First-principles data

Task: estimate the DFT-r2SCAN result for SrMg2AuGa (I4mm).
Answer: reflectivity at 450 nm 63 %, reflectivity at 550 nm 68 %, reflectivity at 633 nm 70 % and reflectivity at 650 nm 68 %

Task: estimate the DFT-r2SCAN result for ZrTaIr6 (P4/mmm, #123).
Answer: reflectivity at 450 nm 60 %, reflectivity at 550 nm 52 %, reflectivity at 633 nm 48 % and reflectivity at 650 nm 48 %